Computed values

Task: estimate the GGA-PBE result for monoclinic InGaAl2O6 [Cm, No. 8].
Answer: cell volume per atom 11.2 Å^3/atom

Q: What does PET-OMat-S (machine-learned potential) give for tetragonal HfTiN2 [P4/mmm, No. 123]?
A: The formation energy per atom is -1.78 eV/atom.